Within DFT (LDA), a neutral B vacancy (VB) (site 2 of 3) in InB₃N₄ in P3m1, No. 156 (32-atom cell, μ_i = μ_i(pure element)) (remark: doubtful: it includes the strain energy of another functional's geometry) is found to have a ΔE_f of 6.3 eV.
The (112̄0) face of MgCd₄S₂Te₃ in R3m, No. 160 (film thickness 4.4 Å) was studied in DFT-HSE06, where its calculated bandgap equals 3.0 eV.
Within optB88-vdW, As substituting for Se (next to 1 Cd and 3 Hg) in Cd2HgSSe2 in P3m1 (1 in 8) (remark: doubtful: it includes the strain energy of another functional's geometry) is found to have an energy of substitution of 1.2 eV.
The (110) face of Sr₃Al₂Ge₄ in C2/m, No. 12 (film thickness 11.8 Å) was studied in MACE-MPA-0+D3(BJ) (machine-learned potential), where its surface energy per unit area equals 0.9 J m⁻².
Within DFT-HSE06, Pb substituting for Mn (PbMn) (site 2 of 2) in CrMn₃S₆ in R3̄, No. 148 (1 out of 9) is found to have an energy of substitution of 2.0 eV.
Si substituting for Co in Co2B in I4/mcm (25% Si) was studied in DFT-PBEsol, where its electronic density of states near the Fermi level (within about 0.4 eV) equals 0.655 states/eV per atom, its spin polarization near E_F equals -14.86 %, its total magnetization of the cell equals 0.510 Bohr magnetons and its largest atomic spin magnetic moment equals 0.260 Bohr magnetons.
The (10-10) surface of Nb3V3Pt2 in R32 (4.0 Å film) was studied in DFT-PBEsol, where its vacuum work function equals 4.0 eV.
The (010) face of AuAg₄Al in Cmmm, No. 65 (film thickness 12.5 Å) was studied in DFT (LDA), where its electronic density of states near the Fermi level (within about 0.2 eV) equals 0.317 states/eV per atom.
Within DFT-r2SCAN, Pt₄Ni₂GeSi₂ in Pm, No. 6 is found to have an electronic density of states near the Fermi level (within about 0.4 eV) of 0.261 states/eV per atom.
SrMg₂InGe in I4mm, No. 107 was studied in r²SCAN+SOC, where its formation energy equals -0.5 eV atom⁻¹.
Within DFT-PBEsol, Mg₃Y₄Ru₂ in P2/m, No. 10 is found to have an electronic density of states near the Fermi level (within about 0.4 eV) of 0.827 states/eV per atom.
MgNi2Pd2Ag4 in Immm was studied in WC (remark: doubtful: it includes the strain energy of another functional's geometry), where its ΔH_mix relative to MgPd₄Ag₄ (I4/mmm) and MgNi₄Ag₄ (I4/mmm) equals 16.53 meV atom⁻¹.
A neutral As vacancy (site 6 of 7) in Ga4B3As7 in Cm (42-atom cell) was studied in OFR2, where its calculated energy of the lowest unoccupied state relative to the highest occupied state equals 0.000 eV.
Within DFT-PBEsol, YPtAg in P2₁/m, No. 11 is found to have an electronic density of states near the Fermi level (within about 0.4 eV) of 0.472 states/eV per atom.
Within HSEsol+SOC, NbVP in P31m, No. 157 is found to have an electronic density of states near the Fermi level (within about 0.4 eV) of 0.412 states/eV per atom.
TaV₃O₁₀ in P1, No. 1 was studied in CHGNet 0.3.0 (machine-learned potential), where its bulk elastic modulus equals 63 GPa.